| Crystal | Symmetry | Case | Theory | Remark | Result | observed |
|---|---|---|---|---|---|---|
| CSi3 | R3m | - | PET-MAD-S 1.6 (machine-learned potential) | - | formation energy 0.23 eV/atom | - |
| Ge2TeSe | - | sheet, +2% uniaxial strain along a shortest lattice vector | DFT (PBE) | - | in-plane transverse strain -1.348 % | - |
| YBiAl2O6 | R32 | - | DFT (PBE) | - | formation energy -2.64 eV/atom | - |
| Sr2TiPbO6 | P4/mmm | - | DFT (PBEsol) | - | me* 0.21 mₑ | - |
| GeSi3O8 | Pmmm | -1.5% uniaxial strain along [001], other dimensions held | SCAN | - | me* 0.44 mₑ | - |
| SrPbTi2O6 | Fm-3m | - | DFT (PBEsol) | - | calculated minimum direct band gap 1.945 eV | - |
| Cd3Hg3P4 | P-42m | - | DFT (PBE) | - | V/N 25.2 Å^3/atom | - |
| magnesium tin nitride (MgSnN2) | R3m | at 7.5 GPa | DFT (PBE) | without LO-TO splitting | highest-frequency Γ mode without LO–TO splitting 676 cm^-1 | - |
| In4TeSeS2 | Pm | -2.25% biaxial strain in the (001) plane, other dimensions held | MACE-MPA-0 (machine-learned potential) | doubtful: it relaxed to a cell whose proportions differ from the given one's by over 8% | E_strain 4.470 meV per atom; average in-plane normal stress (+ tensile, − compressive) -1.183 GPa | - |
| HfSi2O6 | C222 | +2% uniaxial strain along [010] | DFT (PBE) | - | distance from hafnium to the furthest atom in its first coordination sphere 1.951 angstrom; mean lateral strain ε_lat -0.686 % | - |
| CdZnHg2Te4 | P-42m | +1% uniaxial strain along [001] | CHGNet 0.3.0 (machine-learned potential) | - | E_strain 0.028 meV per atom; uniaxial normal stress (compression negative) 0.038 GPa | - |
| CdHgSTe | Pmm2 | - | Stillinger-Weber (force field) | - | Hill shear modulus 21.16 GPa; VRH-averaged elastic modulus E 55.64 GPa; Poisson's ratio (Hill) 0.315; speed of sound (longitudinal, polycrystalline) 3.405 km s⁻¹; transverse sound velocity vt of the polycrystalline aggregate 1.770 km s⁻¹; elastic-constant Debye temperature TD 191.8 K | - |
| anatase-type zirconium dioxide | - | - | DFT-LDA | - | lowest optical-branch frequency at the BZ center (negative for an imaginary mode) 121.2 cm^-1; average high-frequency dielectric constant 4.468; direction-averaged n(0) 2.114; double refraction (ne − no) -0.048 | ZrO2 (baddeleyite, P21/c): size of the birefringence 0.07 (single crystal, at 589 nm); ZrO2 (phase not stated): electronic permittivity 4.8 (from refractive index squared), refractive index 2.2 (mean index) |
| Hf3TiO8 | P-43m | - | mBJ | - | calculated minimum direct band gap 4.612 eV | - |
| FeCu2 | Fm-3m | - | DFT (PBE) | - | V/N 14.6 Å^3/atom | - |
| cubic ScPb2TaO6 | Fm-3m | - | LAK | - | calculated minimum direct band gap 3.311 eV | - |
| Hf3TiAl2C2 | P3m1 | -0.75% biaxial strain in the (10-10) plane | DFT (PBEsol) | - | DOS near EF (about ±0.2 eV) 0.318 states/eV per atom; E_strain 1.937 meV per atom; average in-plane normal stress (+ tensile, − compressive) -2.492 GPa | - |
| BiSb5Te9 | - | 2D sheet, +1% uniaxial strain along a shortest lattice vector | DFT (PBE) | - | directional harmonic mean hole mass ⟨1/mh*⟩⁻¹ 0.610 mₑ; E_strain 0.548 meV per atom; uniaxial membrane stress (negative in compression) 0.534 N/m | - |
| NbVN2 | Pmm2 | -0.8% biaxial strain in the (001) plane | SevenNet-l3i5 (machine-learned potential) | without LO-TO splitting | highest-frequency Γ mode without LO–TO splitting 599 cm^-1 | - |
| SiPCl | Ima2 | - | PET-MAD-S 1.6+D3(BJ) (machine-learned potential) | doubtful: it relaxed to a cell whose proportions differ from the given one's by over 8% | V/N 25.7 Å^3/atom | - |
| cinnabar-phase cadmium telluride | - | -3% biaxial strain in the (10-10) plane | DFT (PBE) | - | calculated bandgap 0.00 eV | unstrained CdTe (cubic, F-43m): band gap 1.44 eV (direct) |
| Ga2AlN3 | P3m1 | P3m1 order with 17% unlike pairs | DFT (PBE) | - | lattice parameter a 3.188 angstrom; c-axis lattice parameter 15.52 angstrom; density 5.067 g cm⁻³; average nearest-neighbor distance 1.936 angstrom | - |
| lanthanum yttrium oxide (LaYO3) | P3m1 | +1.5% uniaxial strain along [0001], other dimensions held | DFT (PBE) | doubtful | directional harmonic mean hole mass ⟨1/mh*⟩⁻¹ 1.188 mₑ | - |
| In3Ga5P8 | Pm | - | DFT (PBEsol) | - | V/N 21.9 Å^3/atom | - |